DFT results

## L11 PtCu (R-3m), neutral O interstitial, 32-atom cell
PBE results
density of states within about 0.4 eV of the Fermi level: 0.591 states/eV per atom

## thorium orthosilicate (ThSiO4) (No. 141), neutral missing thorium atom (v_Th), 36-atom cell, from the pure elements
MACE-MPA-0+D3(BJ) (machine-learned potential) results
defect formation energy: 18.96 eV

## Ti2SiGe (C2/m)
PBE results
energy of formation: -0.50 eV/atom

## zirconium titanium carbide ZrTi2C (No. 194)
r2SCAN results
density of states within about 0.4 eV of the Fermi level: 0.731 states/eV per atom

## germanium(IV) nitride (Ge3N4) (No. 220), oxygen substituting for nitrogen (O_N), 1 in 16
PBE results
lattice constant a: 6.920 Å
mean distance from the doped site to its 3 nearest neighbours: 1.955 Å
change in volume per atom: 2.067 %

## ordered Mg0.4Zn0.6Te (No. 160)
PBE+U results
calculated smallest direct gap: 1.693 eV

## ScZnAlO4 (R3m)
PBEsol results
volume: 10.7 Å³/atom

## molybdenum(IV) selenide (MoSe2), atomically thin sheet
HSE06 results
calculated band gap: 2.22 eV

## Fe2CoCu (Pmmm), (110) surface, 4.2 Å film
PBEsol results
density of states within about 0.2 eV of the Fermi level: 1.155 states/eV per atom
spin polarisation near the Fermi level: -70.12 %
largest spin moment on one atom: 2.788 μB

## TlScS2 (P63/mmc), Hg substituting for Sc, under +1% of biaxial strain in the (0001) plane, 1 in 8
PBEsol results
substitution energy: 5.69 eV

## alumotantite (aluminium tantalate), (010) surface, 5.6 Å film
PBE results
electron affinity: 3.03 eV

## titanium molybdenum nitride Ti3MoN2 (No. 44)
PET-OMat-S (machine-learned potential) results
bulk modulus: 179 GPa